Computed values

TaFe₄Sn (F4̄3m, #216) by DFT (r2SCAN) -> mean Bader basin volume (Ta) 15.7 Å³, mean Bader basin volume (Fe) 12.4 Å³, mean Bader basin volume (Sn) 18.5 Å³
W3Co20B6 (Fm-3m) by DFT (r2SCAN) -> mean Bader basin volume (W) 13.6 Å³, mean Bader basin volume (Co) 10.0 Å³, mean Bader basin volume (B) 7.3 Å³
Cs3KTh2S6 (C2/m) by r2SCAN+rVV10 -> mean Bader basin volume (Cs) 38.1 Å³, mean Bader basin volume (K) 21.0 Å³, mean Bader basin volume (Th) 21.7 Å³, mean Bader basin volume (S) 35.2 Å³
RbLiBrCl (Cmcm, #63) by r2SCAN+rVV10 -> mean Bader basin volume (Rb) 27.7 Å³, mean Bader basin volume (Li) 3.7 Å³, mean Bader basin volume (Br) 46.1 Å³, mean Bader basin volume (Cl) 34.7 Å³